{"formula": "In₅Ga₂P₃Sb₄", "sg": "Cm, no. 8", "case": "neutral interstitial In, calculated in a cell of 42 atoms", "xc": "LDA", "remark": "doubtful", "total magnetic moment per cell [μ_B]": 0.112, "largest local magnetic moment (spin contribution) [μ_B]": 0.019}
{"formula": "Cd5ZnS3Se3", "sg": "Cm", "case": "neutral Cd vacancy (site 4 of 5), 24-atom cell", "xc": "GGA-PBEsol", "remark": "doubtful", "total magnetic moment per cell [μ_B]": 0.440, "largest local magnetic moment (spin contribution) [μ_B]": 0.101}
{"formula": "Bi₃O₄Br", "sg": "P4/mmm, no. 123", "case": "Pb incorporated on the Bi sublattice (8-fold site), 1-in-12 replacement", "xc": "MS1", "total magnetic moment per cell [μ_B]": 1, "largest local magnetic moment (spin contribution) [μ_B]": 0.303}
{"formula": "4H-ZnS", "sg": "P63mc", "case": "V substituting for Zn (site 2 of 2), 1 in 16", "xc": "GGA-PBEsol", "total magnetic moment per cell [μ_B]": 3, "largest local magnetic moment (spin contribution) [μ_B]": 2.218}
{"formula": "Ba3MgTaNbO9", "sg": "P3m1", "case": "neutral Nb interstitial, 30-atom cell", "xc": "optPBE-vdW", "total magnetic moment per cell [μ_B]": 2.91, "largest local magnetic moment (spin contribution) [μ_B]": 1.606}
{"formula": "PbN3Cl", "sg": "P21/m", "case": "S substituting for Cl, 1 in 6", "xc": "r²SCAN", "remark": "doubtful: the moment doesn't fit the electron count, so bands are partly filled on this k-mesh", "total magnetic moment per cell [μ_B]": 0.751, "largest local magnetic moment (spin contribution) [μ_B]": 0.248}
{"formula": "BaB₂VO₆", "sg": "R3̄, no. 148", "case": "Hg incorporated on the B sublattice, 1-in-8 replacement", "xc": "TASK", "total magnetic moment per cell [μ_B]": 3, "largest local magnetic moment (spin contribution) [μ_B]": 1.140}
{"formula": "NaLi₄NBr₂", "sg": "R3̄m, no. 166", "case": "neutral Li-site vacancy (6-fold site), calculated in a cell of 32 atoms", "xc": "LDA", "total magnetic moment per cell [μ_B]": 1, "largest local magnetic moment (spin contribution) [μ_B]": 0.152}
{"formula": "In₅GaAs₄Sb₂", "sg": "Pmm2, no. 25", "case": "neutral In-site vacancy (site 1 of 5), calculated in a cell of 24 atoms", "xc": "PBE0", "remark": "doubtful", "total magnetic moment per cell [μ_B]": 0.250, "largest local magnetic moment (spin contribution) [μ_B]": 0.144}
{"formula": "AgGaGeSe₄", "sg": "I4̄, no. 82", "case": "Ni incorporated on the Ga sublattice, 1-in-5 replacement", "xc": "PBEsol+U", "total magnetic moment per cell [μ_B]": 2.999, "largest local magnetic moment (spin contribution) [μ_B]": 1.428}
{"formula": "LiCNS", "sg": "Pnma, no. 62", "case": "neutral C antisite on the S site, calculated in a cell of 32 atoms", "xc": "r²SCAN", "total magnetic moment per cell [μ_B]": 2, "largest local magnetic moment (spin contribution) [μ_B]": 0.493}
{"formula": "RbK₂TeH", "sg": "P4/mmm, no. 123", "case": "Br incorporated on the Te sublattice, 1-in-8 replacement", "xc": "mBEEF", "total magnetic moment per cell [μ_B]": 1, "largest local magnetic moment (spin contribution) [μ_B]": 0.029}
{"formula": "hafnium zirconium oxide HfZr₃O₈", "sg": "P4̄m2, no. 115", "case": "Y incorporated on the Zr sublattice (site 1 of 2), 8.33% Y substitution", "xc": "r²SCAN", "total magnetic moment per cell [μ_B]": 0.998, "largest local magnetic moment (spin contribution) [μ_B]": 0.053}
{"formula": "barium ruthenium oxide BaRuO₃", "sg": "P6₃mc, no. 186", "case": "Fe incorporated on the Ru sublattice, 25% Fe substitution", "xc": "HSE", "total magnetic moment per cell [μ_B]": 6, "largest local magnetic moment (spin contribution) [μ_B]": 1.781}
{"formula": "strontium bismuth oxide SrBi₂O₆", "sg": "P3̄1m, no. 162", "case": "Ru incorporated on the Bi sublattice, 1-in-6 replacement", "xc": "vdW-DF-cx", "total magnetic moment per cell [μ_B]": 2.992, "largest local magnetic moment (spin contribution) [μ_B]": 1.393}
{"formula": "Sn2TiO4", "sg": "P42/mbc", "case": "Ni substituting for Sn, 1 in 8", "xc": "SCAN+rVV10", "total magnetic moment per cell [μ_B]": 2, "largest local magnetic moment (spin contribution) [μ_B]": 1.651}